reaction Ru(EtCp)(dmpd)* + O* → Ru(EtCp)* + CH3C(CH2)CHC(CH3)CH2O* on Ru(10-11), dmpd: 2,4-dimethylpentadienyl | rev-vdW-DF2 (remark: this method puts whole depositions too far uphill) | energy change of the surface reaction, each species adsorbed on its own: -2.24 eV
reaction of Hf(CH3O)(OH)3 with H2O to form Hf(OH)4 and CH3OH in the gas phase | CCSD(T)//ωB97X-D3(BJ) (remark: the same calculation in ωB97M-V missed its lab check on activation energies; the saddle lies below the separated products; its basis overbinds saddles with such heavy atoms, so the barrier is probably too low) | H(TS) − H(separated reactants) at 298 K on the singlet (S = 0) surface: -12.3 kJ/mol
rock salt Al0.75Sc0.25N with Ca on 4.17% of the cation sites and O on 4.17% of the anion sites, stress-free, one quasi-random Al34Sc12Ca2N46O2 cell | r2SCAN+rVV10 (remark: not checked against measurements) | lattice parameter a: 4.207 Å
O dangling bond with two Al back bonds close to the interface of amorphous Al2O3 on monolayer MoS2, 1.7 Å into the amorphous Al2O3 from interface 1, total charge 0, reaction: O-H + H′2 → O-H′ + HH′ | RPBE (remark: one path at one site in one model; an end point may not be fully relaxed; more than one step, with one saddle converged; not checked against measurements) | energy of the activated complex (ref. charge-neutral passivated site alone and free H2): 1.49 eV
bixbyite indium sesquioxide, gold substitutional on indium, indium site having 6 oxygen neighbours, mean distance 2.18 Å, excess of spin-up over spin-down worth 1 μB at charge +1 and 0 μB at charge 0, charge 0 relaxed to a metastable form | r2SCAN (remark: one charge is never the lowest (negative U); such energies were too low in their lab check) | vertical absorption energy for exciting an electron from the defect at charge 0 to the conduction band: 1.46 eV
CO on clean α-Al2O3(1-102), adsorbed without dissociation, 0.82/nm² | HSE06-D3//r2SCAN+rVV10 | ΔE_ads (negative means binding): -0.69 eV
perovskite-structured KTaO3, (110) film at 0% biaxial strain, space group Pm-3m, pseudocubic axes a ≤ b, single domain at 0 K and fixed strain | r2SCAN+rVV10 with PBEsol's Born charges and ε∞ (remark: this method missed its lab check; the soft mode is very sensitive to the pseudopotentials) | isotropic average of the static dielectric tensor: 220 | static out-of-plane permittivity: 225 | static ε_r (E ∥ a): 222 | static permittivity in the b direction: 222 | ε_c(0): 218
interstitial F at the coincidence interface of tetragonal MoSi2(110) with two sheets of graphene, one solute per 0.71 nm² of interface, 4:13 surface-cell match, rotation angle 13.9°, graphene under 2.1% and 1.8% in-plane strain | RPBE+D4 (remark: not checked against measurements; an idealized interface, with no sites tried inside the graphene) | minimum segregation energy over all sites, referenced to an interstitial site in bulk MoSi2 (negative = attractive): -5.96 eV
the reaction SiBrI2* → SiBrI* + I* on Si-terminated Mo5Si3(110) | harmonic transition-state theory on rev-vdW-DF2 (remark: this method missed its lab check on barriers; the saddle is mainly another motion than the bond's breaking; further bonds break past the saddle) | log10(k_1/s⁻¹), forward step, T = 200 °C: 11.6 | log10(k_1/s⁻¹), forward step, T = 300 °C: 11.8 | log10(k_1/s⁻¹), forward step, T = 400 °C: 12.0 | log10 of the reverse reaction rate per site in s⁻¹ at unit coverages and 300 °C: 3.7
the gas-phase protolysis Sn(NH2)3Cl + NH3 → Sn(NH2)4 + HCl | r2SCAN-D4//ωB97X-D3(BJ) | ΔH_rxn at 298 K: 97.3 kJ/mol
otherwise unpassivated GaN(10-10) surface, reaction N2H4(g) + Cl* → N2H3* + HCl(g) (exchange with a surface group; the molecule's H atom bonds to the surface group's Cl atom, and the rest of the molecule stays on the surface) at a surface Ga atom, next to an H-covered N atom, in-plane cell area 1.32 nm² | ωB97M-V//r2SCAN+rVV10 (remark: not checked against measurements) | energy of adsorption before reaction, with negative values for bound states: -2.31 eV | ΔE_rxn from the separated reactants to the separated products: 0.46 eV
reaction Al(dmap)(CH3)2* → Al(CH3)2* + dmap* on Al/Cu-terminated θ-CuAl2(101), dmap: 1-dimethylamino-2-propoxide | harmonic transition-state theory on rev-vdW-DF2 (remark: this method missed its lab check on barriers; DFT didn't follow the whole path) | log10(k_1/s⁻¹), forward step, T = 200 °C: 4.3 | log10(k_1/s⁻¹), forward step, T = 300 °C: 5.7 | log10(k_1/s⁻¹), forward step, T = 400 °C: 6.7 | log10 of the reverse reaction rate per site in s⁻¹ at unit coverages and 300 °C: 5.9 | log10 of the reactive uptake coefficient per gas-surface collision at T = 300 °C: -0.3
amorphous In-Ga-Zn oxide (In:Ga:Zn = 1:3:2), Ga atom (bonded to 5 O; to 4 O without the defect; 3.54 Å from the defect) at interstitial H (charge -1; as H on metal; nearest metals Ga at 1.6 Å, Zn at 2.3 Å, Zn at 2.4 Å, Ga at 2.7 Å and Zn at 3.1 Å) | r2SCAN (remark: not checked against measurements; a learned potential made the glass; usually not the lowest form at this charge; without the cell's charged background, about 0.2 eV higher per unit of positive charge; with the core hole its sign may differ) | initial-state Ga 1s core-level shift (CLS) from the mean Ga binding energy in the defect-free film: -0.47 eV | change in the atom's initial-state Ga 1s binding energy on introducing the defect: -0.54 eV
an extra Al atom in amorphous HfAl2O5, charge +3, Fermi level at mid-gap, mean over cells' lowest sites | r2SCAN+rVV10 on r2SCAN geometries (remark: not checked against measurements; a learned potential made the glass; the glass settled further in some cells) | insertion energy relative to bulk Al: -3.45 eV | formation energy with μ_Al set to the energy of an isolated Al atom: -7.19 eV
the reaction Ir(acac)(CO)* → Ir(CO)* + acac* on Si-terminated IrSi(011) (axes b < a < c), acac: acetylacetonate | harmonic transition-state theory on r2SCAN+rVV10//rev-vdW-DF2 (remark: the same calculation in rev-vdW-DF2 missed its lab check on barriers; DFT didn't follow the whole path) | log10(k_1/s⁻¹), forward step, T = 200 °C: 8.8 | log10(k_1/s⁻¹), forward step, T = 300 °C: 9.7 | log10(k_1/s⁻¹), forward step, T = 400 °C: 10.4 | log10 of the reverse reaction rate per site in s⁻¹ at unit coverages and 300 °C: 12.4
coherent, periodic (110) multilayer of perovskite-phase SrZrO3 and BaZrO3, cation planes alternating 1 then 1, stress-free, P42/nmc, a ≤ b in pseudocubic axes, single domain at 0 K, constant-strain (clamped) | r2SCAN+rVV10 with PBEsol's Born charges and ε∞ (remark: not checked against measurements; functionals disagree on whether it's polar) | ε_r (E ⊥ layers, between ±1 MV/cm): 41.7 | out-of-plane polarisation induced by a field of 1 MV/cm: 3.60 μC/cm2 | energy-storage density W at E = 1 MV/cm (E ⊥ layers): 1.80 J/cm³
Pd_Si in CoSi2(111) (Si termination, depth 4.5 Å) | r2SCAN+rVV10 on rescaled rev-vdW-DF2 geometries (remark: the same calculation in rev-vdW-DF2 missed its lab check on pure metals; the thin clean slab is slightly more stable with its upper planes slid) | formation energy of substitutional Pd on the Si site (referenced to the elemental solids): 1.02 eV | segregation energy ΔE_seg referenced to a like site 6.1 Å beneath the surface (negative values favour this site): -0.01 eV
single Cu adatom on 1 ML pseudomorphic Cu/Pt(111) | transition-state theory on RPBE with r2SCAN+rVV10's prefactor (remark: not checked against measurements; the added element's arrangement is assumed; only a scale, as the barrier is under 3 kT) | adatom hop rate per path along the easy diffusion direction at 25 °C: 1.9e+11 s⁻¹ | adatom hop rate per path along the easy diffusion direction at 100 °C: 3.2e+11 s⁻¹ | adatom hop rate per path along the easy diffusion direction at 250 °C: 5.8e+11 s⁻¹ | adatom hop rate per path along the easy diffusion direction at 400 °C: 8e+11 s⁻¹
Zn/Sn co-substituted wurtzite AlN with cation-site fractions of 8.33% Zn and 8.33% Sn, no applied stress, one quasirandom Al40Zn4Sn4N48 supercell, single-domain homogeneous reversal by way of the h-BN-type structure | r2SCAN (remark: the same calculation in r2SCAN+rVV10 missed its lab check; real films switch at far lower fields) | intrinsic switching field from the maximum slope of the energy path, forward: 31.4 MV/cm | intrinsic coercive field from max. dE/dP along the path, backward switching: 30.8 MV/cm
P21/c Hf0.5Zr0.5O2 co-doped with 3.12% Al on the cation sublattice and 1.56% H on the anion sublattice, fully relaxed, single Zr16Hf15AlO63H SQS | r2SCAN+rVV10 | average Bader charge per Al atom: 2.58 e | average Bader charge per Hf atom: 2.72 e | average Bader charge per Zr atom: 2.68 e | average Bader charge per O atom: -1.36 e | average Bader charge per H atom: -0.62 e
ZnO (P63mc) with Ti on 6.25% of the Zn sites (2.6×10²¹ cm⁻³), periodic array of neutral dopants, at the undoped r2SCAN lattice, site symmetry m | r2SCAN (remark: not checked against measurements; another form is close in energy, and other methods may prefer it) | SOC-induced change in E_F − E_CBM (undoped host, rigid-band approximation, same electron concentration): 0.000 eV
diamond cubic Si (Fd-3m), Au on Si's site next to interstitial F, in its lowest form at each charge | HSE06 | Ω_rel for q = -1 with E_F at the valence-band maximum: 16.0 Å3 | relaxation volume of the defect with charge -1, electron chemical potential at the CBM: 18.8 Å3 | lowest (most negative or least positive) strain derivative of the formation energy among defect orientations, (001) biaxial tension, charge state -1, Fermi level at the valence band maximum: -126 meV/% | biaxial strain coefficient of the defect formation energy ((001) plane, tensile positive), highest value over all orientations, charge state -1, Fermi energy at the valence-band edge: -122 meV/% | strain derivative of the defect formation energy for uniaxial stress along [110] (tensile strain positive), charge state -1, E_F at the VBM, minimum over defect orientations: -123 meV/% | formation energy change per unit tensile strain under [110] uniaxial stress, highest value over orientations, q = -1, E_F at the valence band maximum: 10 meV/%
am-HfO2 with a surface OH concentration of 6.7 per nm², O atom (bonded to H and C, and to Hf of the surface) of intact adsorbed tBuOH, at a coverage of 0.84/nm² | PBEsol ΔSCF on r2SCAN+rVV10 geometries (remark: not checked against measurements; one small patch, and a learned potential made the glass) | core-level O 1s binding-energy shift (relative to O bonded to H and C in gaseous tBuOH): -0.42 eV
h-boron nitride (P63/mmc), boron-on-nitrogen antisite defect paired with hydrogen at an interstitial site, using measured cell parameters, net charge +1 | r2SCAN (remark: such values missed their lab check, which had only other elements) | initial-state ΔBE(B 1s) vs. defect-free crystal (single atom at r = 0.6 Å from defect center): 0.23 eV | initial-state ΔBE(B 1s) vs. defect-free crystal (single atom at r = 1.5 Å from defect center): 2.09 eV | initial-state E_B(defective) − E_B(pristine) for B 1s, averaged over 2 atoms 2.0 Å from the defect center: -0.08 eV | initial-state ΔBE(B 1s) vs. defect-free crystal (single atom at r = 2.5 Å from defect center): 0.93 eV | initial-state E_B(defective) − E_B(pristine) for B 1s, averaged over 2 atoms 2.9 Å from the defect center: 1.26 eV | initial-state E_B(defective) − E_B(pristine) for B 1s, averaged over 2 atoms 3.3 Å from the defect center: 0.75 eV